tetragonal AgZn2InTe4 (space group #121) was studied in derived from AMSET without the carriers' screening of phonons (r2SCAN's bands fitted to HSE06's, with spin-orbit coupling), and from the phonons' Boltzmann equation (r2SCAN+rVV10), where its peak figure of merit with holes at 300 K for the calculated lattice equals 0.074.

tetragonal MgAl2GeN4 (space group #121) was studied in derived from AMSET without the carriers' screening of phonons (r2SCAN's bands fitted to HSE06's, with spin-orbit coupling), and from the phonons' Boltzmann equation (r2SCAN), where its peak figure of merit with holes at 300 K for the calculated lattice equals 0.0080.

rhombohedral MgGa2N2 (space group #166) was studied in derived from AMSET without the carriers' screening of phonons (r2SCAN's bands fitted to HSE06's, with spin-orbit coupling), and from the phonons' Boltzmann equation (r2SCAN), where its peak figure of merit with holes at 300 K for the calculated lattice equals 0.0218.

CdIn2SnP4 (space group I-42m) (temperature: 300, bands: hse06, carriers: holes, doping: 19) was studied in derived from AMSET without the carriers' screening of phonons (r2SCAN's bands fitted to HSE06's, with spin-orbit coupling), and from the phonons' Boltzmann equation (r2SCAN+rVV10), where its peak figure of merit with holes at 300 K for the calculated lattice equals 0.0209.

monoclinic CaSc2Te4 (space group #10) was studied in derived from AMSET without the carriers' screening of phonons (r2SCAN's bands fitted to HSE06's, with spin-orbit coupling), and from the phonons' Boltzmann equation (r2SCAN+rVV10), where its peak figure of merit with holes at 300 K for the calculated lattice equals 0.0208.

tetragonal Al4GeSb2Te (space group #121) was studied in derived from AMSET without the carriers' screening of phonons (r2SCAN's bands fitted to HSE06's, with spin-orbit coupling), and from the phonons' Boltzmann equation (r2SCAN+rVV10), where its peak figure of merit with holes at 300 K for the calculated lattice equals 0.0162.

monoclinic Pb2Ti4O9F2 (space group #12) was studied in derived from AMSET without the carriers' screening of phonons (r2SCAN's bands fitted to HSE06's, with spin-orbit coupling), and from the phonons' Boltzmann equation (r2SCAN+U), where its peak figure of merit with holes at 300 K for the calculated lattice equals 0.056.

Within derived from AMSET without the carriers' screening of phonons (r2SCAN's bands fitted to HSE06's, with spin-orbit coupling), and from the phonons' Boltzmann equation (r2SCAN+rVV10), zinc-blende CdS (temperature: 300, bands: hse06, carriers: holes, doping: 19) is found to have a peak figure of merit with holes at 300 K for the calculated lattice of 0.0201.

Within derived from AMSET without the carriers' screening of phonons (r2SCAN's bands fitted to HSE06's, with spin-orbit coupling), and from the phonons' Boltzmann equation (r2SCAN), tetragonal Ag2CdSiS4 (space group #121) is found to have a peak figure of merit with holes at 300 K for the calculated lattice of 0.208.